θ-CuAl2 (112)[1-10] symmetric tilt grain boundary with Zn replacing Cu, 1.21 solute atoms per nm²
functional: LAK + Landauer transport
remark: the same calculation in r2SCAN missed its lab check on pure metals' clean boundaries; may include another fault beside the boundary; a lower structure may exist; may not be converged
ΔRA relative to the clean boundary: 0.002 fΩ m²
ASR (area-specific resistance): 0.614 fΩ m²
average probability of electron reflection: 37.4 %
ballistic Landauer conductance per unit area: 0.6094 ×10¹⁵ S/m²

manganese substituting for Si at the Σ5 (310)[001] symmetric tilt grain boundary in fluorite CoSi2, 1.12 solute atoms per nm²
functional: r2SCAN + Landauer transport
remark: this method missed its lab check on pure metals' clean boundaries; a lower structure may exist; what a magnetic solute adds depends strongly on the functional; may not be converged
ΔRA relative to the clean boundary: 0.22 fΩ m²
ASR (area-specific resistance): 2.57 fΩ m²
average probability of electron reflection: 67.2 %
ballistic Landauer conductance per unit area: 0.2610 ×10¹⁵ S/m²